DFT results

With DFT (PBEsol), we obtain for InCu7O4 (space group P2/m) (P = 4 GPa) a longest distance from O to its first shell of neighbours of 1.853 Å and a change in volume of -5.143 %.